Calculated properties

Sn6Sb2TeSe3 in P-1, S_Se center (site 2 of 2), 1 out of 9
functional: PET-MAD-S 1.6 (machine-learned potential)
substitution energy: 0.0 eV

Mo8TiHf3 in P-4m2
functional: r2SCAN
density of states within about 0.4 eV of the Fermi level: 0.560 states/eV per atom

Hg2Ag4Ge2PS7 in C2, intermediate pair
functional: OFR2
remark: doubtful: it includes the strain energy of another functional's geometry
interaction energy of the pair (negative for attraction): 0.022 eV

V2ScB6(10-10) surface in P6/mmm, 18.1 Å thick
functional: r2SCAN
density of states within about 0.2 eV of the Fermi level: 0.273 states/eV per atom

La2H5(110) surface in I4_1/amd, 9.7 Å thick
functional: HSE06
density of states within about 0.2 eV of the Fermi level: 0.173 states/eV per atom

RhNiF6 in R-3, O_F center, with 4.17% oxygen
functional: r2SCAN
largest spin moment on one atom: 1.805 μB

AgRbS3, film with its surfaces parallel to the (001) planes, ~10 Å thick, indexed on the ordered crystal's axes, outermost S replaced by Se
functional: sX-LDA
ionization energy: 5.3 eV

RuTi2(110) surface in Cmcm, 8.9 Å thick
functional: HISS
calculated band gap: 0.0 eV

Sc6Ni3PtCu6 in P-6
functional: r2SCAN
volume: 16 Å³/atom

Ni2RhRu(100) surface in I-4m2, 3.6 Å thick
functional: HSE12s
calculated band gap: 0.0 eV

hafnium vanadate (HfV2O7) in Pa-3, Ge_V center, 1 out of 8
functional: HSEsol
calculated widest gap near the Fermi level: 3.172 eV
calculated gap between filled and empty levels: 0.989 eV
net spin moment of the cell: 1 μB
largest spin moment on one atom: 0.335 μB

Pt3Si(100) surface in Pnma, 5.5 Å thick
functional: r2SCAN
surface energy: 1.8 J/m2

Ru3RhPt2 in P3m1
functional: PET-MAD-S 1.6 (machine-learned potential)
lowest optical phonon at the zone centre (negative if imaginary): 42.67 cm⁻¹

Mg2SSe(100) surface in Pmmn, 5.6 Å thick
functional: r2SCAN
calculated smallest direct gap: 1.001 eV

MgLaPdSi2 in I-4m2, (100) surface, 12.5 Å film
functional: optB88-vdW
remark: doubtful
density of states within about 0.2 eV of the Fermi level: 0.350 states/eV per atom

SnIrCa, film with its surfaces parallel to the (100) planes, ~11 Å thick, indexed on the ordered crystal's axes, outermost Ca replaced by Mg
functional: r2SCAN
density of states within about 0.2 eV of the Fermi level: 0.554 states/eV per atom